r²SCAN predicts that Nb2 Pd9 Sc1 [No. 139] has a shear elastic modulus of 79.2 GPa, an elastic modulus (E) of 209 GPa, a Poisson's ratio of 0.32, a density ρ of 10.6 g/cc, a bulk modulus of 190 GPa and a universal anisotropy factor AU of 0.67.

r²SCAN predicts that Au2 In1 Y5 [No. 140] has an enthalpy of formation of -0.68 eV atom⁻¹.